Calculated properties

1. GeCO4 [I-4]: DFT-PBEsol mean long-wavelength refractive index 1.764, linear birefringence (e-ray index minus o-ray index) 0.009